First-principles data

According to rev-vdW-DF2, crystalline Fe2(CO)6(Se2) (P-1 molecular crystal with 2 formula units in the primitive unit cell) (remark: this method missed its lab check on differences between like compounds; probably too high, as the crystal has no thermal expansion or disorder) has an entropy change from crystal to vapour at 298 K and a pressure of 1 bar of 217 J/(mol K).
According to rev-vdW-DF2, solid Ti(C4H10Se)2Cl4 (C4H10Se has SMILES CC[Se]CC) (molecular crystal, space group P21/c, 4 formula units per primitive cell) (remark: this method missed its lab check on differences between like compounds; probably too high, as the crystal has no thermal expansion or disorder) has an entropy change from crystal to vapour at 298 K and a pressure of 1 bar of 238 J/(mol K).
At the rev-vdW-DF2 level, solid Cu(C10H12NO)2 (C10H12NO has SMILES CC(C)N=c1cccccc1[O-]) (molecular crystal, space group P41212, 4 formula units per primitive cell) (remark: this method missed its lab check on differences between like compounds; probably too high, as the crystal has no thermal expansion or disorder) shows an entropy change from crystal to vapour at 298 K and a pressure of 1 bar of 253 J/(mol K).
At the rev-vdW-DF2 level, solid Ru(C20H28) (C20H28 has SMILES CC(C)(C)C([c-]1cccc1)C([c-]1cccc1)C(C)(C)C) (molecular crystal, space group P21212, 2 formula units per primitive cell, an ordered model of a disordered crystal) (remark: this method missed its lab check on differences between like compounds; probably too high, as the crystal has no thermal expansion or disorder) shows an entropy change from crystal to vapour at 298 K and a pressure of 1 bar of 210 J/(mol K).
At the rev-vdW-DF2 level, the sublimation Ag2(C10H19N2)2(s) → Ag2(C10H19N2)2(g) (C10H19N2 has SMILES CC(C)(C)N=C1CCC(C)(C)[N-]1) (P21/c molecular crystal with 2 formula units in the primitive unit cell) (remark: this method missed its lab check on differences between like compounds; probably too high, as the crystal has no thermal expansion or disorder; a very soft mode may overstate the entropy and pressure) shows an entropy change from crystal to vapour at 298 K and a pressure of 1 bar of 246 J/(mol K).
At the rev-vdW-DF2 level, the sublimation Ga2(C5H4N)2(Me)4(s) → Ga2(C5H4N)2(Me)4(g) (C5H4N has SMILES [c-]1ccccn1) (type: molecular crystal, space group: C2/c, Z (primitive): 4, model: ordered (actual crystal disordered)) (remark: this method missed its lab check on differences between like compounds; probably too high, as the crystal has no thermal expansion or disorder) shows an entropy change from crystal to vapour at 298 K and a pressure of 1 bar of 223 J/(mol K).